DFT results

* ZrZnAl (space group Imma): r2SCAN electrons per atom (filled shells, Zr 4d) 3.3, band centre from the Fermi level (filled shells, Zr 4d) -1.54 eV, electrons per atom (filled shells, Zn 3d) 9.9, band centre from the Fermi level (filled shells, Zn 3d) -7.44 eV, electrons per atom (filled shells, Al 3p) 2.8, band centre from the Fermi level (filled shells, Al 3p) -3.21 eV
* C20H6F10N2 (space group P-1): r2SCAN+rVV10 electron density of states mass 2.4 m_e, effective density of conduction states at 300 K 9.6e+19 per cm³, distance to the next conduction band 0.86 eV, hole mass 5.1 m_e, hole density of states mass 6.9 m_e, effective density of valence states at 300 K 4.5e+20 per cm³
* Sr3Pd4Sn2 (space group C2/m): r2SCAN mean Bader charge (Sr) 1.37 e, mean Bader charge (Pd) -0.92 e, mean Bader charge (Sn) -0.21 e
* alpha-Gd2NCl3: r2SCAN electrons per atom (filled shells, Cl 3p) 5.4, band centre from the valence band top (filled shells, Cl 3p) -2.79 eV
* LiC5H3O2N4·2H2O (space group P1): r2SCAN+rVV10 distance to the next valence band 1.43 eV
* Mg2SbSe (space group R-3m): r2SCAN shear modulus 16.7 GPa, Young's modulus 45.7 GPa, Poisson ratio 0.37, density 4.53 g/cm³, hydrostatic bulk modulus 57.1 GPa, universal anisotropy index 14
* Sr3MnBr8 (space group C222): r2SCAN+U+rVV10 effective density of valence states at 300 K 3.2e+20 per cm³, distance to the next valence band of its spin 0.00 eV, distance to the valence top of the other spin 0.51 eV
* NiAl6Ge2 (space group P-62m): r2SCAN plasma frequency 5.58 eV, rms Fermi velocity 6.99 ×10⁵ m/s, resistivity times mean free path 12.5 ×10⁻¹⁶ Ω m², lowest plasma frequency 4.86 eV, highest plasma frequency 6.80 eV, resistivity times mean free path along best axis 9.51 ×10⁻¹⁶ Ω m²